DFT results

ordered In$_{0.75}$Ga$_{0.25}$P$_{0.5}$Sb$_{0.5}$ (R3m), +3.6% biaxial strain in the (0001) plane, other dimensions held by r2SCAN meta-GGA (remark: without LO-TO splitting) => highest phonon wavenumber at q = 0 (without LO–TO splitting) 323 cm-1
HfPtS$_{4}$ (P$\bar{3}$m1), +2% biaxial strain in the (0001) plane by optB88-vdW => wavenumber of the lowest-lying optical phonon at the Brillouin zone centre (negative if imaginary) 37.75 cm-1
CrSiTe3 (R-3), +2.4% uniaxial strain along [1-100] by PET-OMat-S+D3(BJ) (machine-learned potential) => wavenumber of the lowest-lying optical phonon at the Brillouin zone centre (negative if imaginary) 80.06 cm-1
HfZrTiTe$_{6}$ (P3m1) by DFT-LDA => average volume per atom 26.6 Å³ per atom